Compound & Case & Theory & Remark & Isotropic ²⁹Si hyperfine coupling a [MHz] & Axial ²⁹Si hyperfine coupling b (A∥ = a + 2b) [MHz] \\
\hline
4H-silicon carbide & defect pair of substitutional vanadium on the Si site and substitutional B on the Si site, 4H polytype, charge -1, spin 1/2, on the hexagonal site of Si and the quasi-cubic site of Si, about C1 symmetry, nucleus: Si with 4 C at 1.87 to 1.90 Å, 3.2 Å from the atom with the most spin & DD-PBE0 on HSE06 geometries & the isotropic part lacks core polarization & -28.6 & -1.82 \\